Computed values

According to r2SCAN+rVV10, TiCl4 adsorbed on a full inhibitor layer of acetylacetone (enol) (bound by Hacac + OH* → C5H7O2* + H2O; 2.0 per nm²), less one molecule per cell, on amorphous TiO2 with 4.1 OH per nm² (1.46 nm² cell) (remark: a better pose may have been missed; one patch of a glass that a learned potential made) has a shortest adsorbate–surface Cl–Ti distance (Cl of the adsorbate, Ti of the surface) of 2.65 Å, a shortest adsorbate–surface Ti–O distance (Ti of the adsorbate, O of the surface) of 1.94 Å, a height of the precursor's Ti relative to the undisturbed layer's topmost non-H atom of -2.7 Å and a net Bader charge of the adsorbed molecule of -0.18 e.